Simulation summary

formula & symmetry & case & functional & remark & result \\
\hline
TaNb$_2$C$_2$ & #127 & - & AM05 & - & D(E) averaged from about 0.4 eV below to about 0.4 eV above E$_F$ 0.429 states/eV per atom; mixing enthalpy with respect to P4/mbm Nb$_3$C$_2$ and P4/mbm Ta$_3$C$_2$ -6.507 meV atom⁻¹ \\
NbSn$_2$PtTe$_8$ & #10 & - & LDA+SOC & - & D(E) averaged from about 0.4 eV below to about 0.4 eV above E$_F$ 0.578 states/eV per atom \\
Ti$_2$NbCoIr$_2$Al$_6$ & #38 & - & DFT (LDA) & - & D(E) averaged from about 0.4 eV below to about 0.4 eV above E$_F$ 0.520 states/eV per atom \\
TaNb$_2$Cu$_6$In$_3$ & #65 & - & DFT (PBEsol) & - & D(E) averaged from about 0.4 eV below to about 0.4 eV above E$_F$ 0.485 states/eV per atom; polycrystalline shear modulus in the Voigt-Reuss-Hill approximation 57.84 GPa; Hill-averaged Young's modulus 152.8 GPa; isotropic Poisson ratio (VRH) 0.321; polycrystalline longitudinal elastic wave velocity v$_l$ 4.713 km/s; transverse elastic wave velocity in the polycrystal 2.419 km/s \\
Ti$_2$V$_3$S$_4$Se$_6$ & #156 & at the lattice parameters of Ti$_2$Sn$_3$S$_4$Se$_6$ & TASK & - & D(E) averaged from about 0.4 eV below to about 0.4 eV above E$_F$ 0.586 states/eV per atom; spin polarization P close to the Fermi level 76.44 %; maximum site-projected spin moment 1.918 μB \\
Fe4SiGe3 & Im-3m & - & DFT (r2SCAN) & doubtful & D(E) averaged from about 0.4 eV below to about 0.4 eV above E$_F$ 0.427 states/eV per atom \\
VRhZn & P4/nmm & - & optB88-vdW & - & D(E) averaged from about 0.4 eV below to about 0.4 eV above E$_F$ 0.701 states/eV per atom \\
Sn$_5$GeSi$_3$C$_3$ & #157 & - & hybrid DFT (HSE06) & - & D(E) averaged from about 0.4 eV below to about 0.4 eV above E$_F$ 0.142 states/eV per atom; mixing enthalpy with respect to P3m1 Ge$_2$SiC and P3m1 Sn$_2$SiC 67.58 meV atom⁻¹ \\